DFT results

YHfN<sub>2</sub> (No. 166) | PBEsol+SOC | density of states within about 0.2 eV of the Fermi level: 0.217 states/eV per atom
MgZr<sub>2</sub>Mo (No. 123), +2.25% uniaxial strain along [001], other dimensions held | r2SCAN+rVV10 | density of states within about 0.2 eV of the Fermi level: 0.915 states/eV per atom | mean Fermi velocity: 3.210 10⁵ m/s | energy relative to the unstrained cell: 2.498 meV/atom | uniaxial stress, positive in tension: 1.762 GPa
Ge3S2Te4 (P3m1), on the lattice of Hf3S2Te4 | HSE06+D3(BJ) | density of states within about 0.2 eV of the Fermi level: 0.361 states/eV per atom
RuSe<sub>2</sub> (No. 194) | LDA | density of states within about 0.2 eV of the Fermi level: 1.020 states/eV per atom